crystal & symmetry & case & theory & remark & defect formation enthalpy ΔHf [eV] \\
\hline
NbMoSe3Te & P3m1 & neutral Mo vacancy, 24-atom cell, from the pure elements & rev-vdW-DF2 & - & 4.86 \\
ordered Ta0.5Nb0.5P & No. 8 & point defect v(P)^× (site 2 of 6), 36-site supercell, all Δμ = 0 relative to the elemental phases & r2SCAN+rVV10 & doubtful: it includes the strain energy of another functional's geometry & 4.64 \\
κ-Hf9W4S & - & point defect Hf(W)^× (next to 6 Hf and 6 W), 28-site supercell, all Δμ = 0 relative to the elemental phases & PBE+rVV10L & doubtful: it includes the strain energy of another functional's geometry & 1.03 \\
ordered PbSe0.5Te0.5 & No. 2 & point defect Pb(Te)^× (site 2 of 2), 24-site supercell, all Δμ = 0 relative to the elemental phases & optB88-vdW & doubtful: it includes the strain energy of another functional's geometry & 2.20 \\
Ca2Ti2MnO8 & No. 12 & point defect v(O)^× (next to 2 Ti), 26-site supercell, all Δμ = 0 relative to the elemental phases & DFT-PBEsol & - & 5.68 \\
ordered In0.5Ga1.5S3 & No. 146 & point defect In(i)^×, 30-site supercell, all Δμ = 0 relative to the elemental phases & DFT (LDA) & doubtful: it includes the strain energy of another functional's geometry & 0.45 \\
ordered Sb2S1.5Te1.5 & No. 2 & point defect S(Sb)^× (site 2 of 2), 30-site supercell, all Δμ = 0 relative to the elemental phases & DFT-PBE & doubtful: it includes the strain energy of another functional's geometry & 1.39 \\
ordered GaAs0.5P0.5 & No. 115 & point defect v(Ga)^× (next to 4 P), 32-site supercell, all Δμ = 0 relative to the elemental phases & DFT (LDA) & - & 3.99 \\
gallium antimonide-I & - & point defect v(Sb)^×, 32-atom supercell, Ga-rich conditions & SevenNet-l3i5 (machine-learned potential) & - & 1.67 \\
GaAl5P3As3 & No. 156 & point defect As(P)^× (site 3 of 3), 48-site supercell, all Δμ = 0 relative to the elemental phases & PET-MAD-S 1.6 (machine-learned potential) & - & 0.24 \\
ordered CoGe0.5Si0.5 & No. 4 & point defect Si(Co)^× (next to 6 Co, 3 Ge and 4 Si), 32-site supercell, all Δμ = 0 relative to the elemental phases & DFT-PBE & doubtful: it includes the strain energy of another functional's geometry & 3.46 \\
ordered Ga0.75Al0.25As0.5Sb0.5 & No. 25 & point defect v(Ga)^× (site 2 of 3), 32-site supercell, all Δμ = 0 relative to the elemental phases & SevenNet-l3i5 (machine-learned potential) & - & 1.40 \\